First-principles data

Within ωB97X-D3(BJ), the gas-phase reaction Nb(CH<sub>3</sub>O)<sub>3</sub>F<sub>2</sub> + CH<sub>3</sub>OH → Nb(CH<sub>3</sub>O)<sub>4</sub>F + HF is found to have a reacting Nb-F bond length in reactant 1 of 1.89 Å, a Mayer bond order of the first reactant's reacting niobium–fluorine bond of 0.89, a Hirshfeld charge of Nb in the first reactant of 1.03 e, a H–O interatomic distance for the bond undergoing reaction in the second reactant of 0.96 Å and a Mayer's bond order for the reacting hydrogen-oxygen bond in the second-listed reactant of 0.98.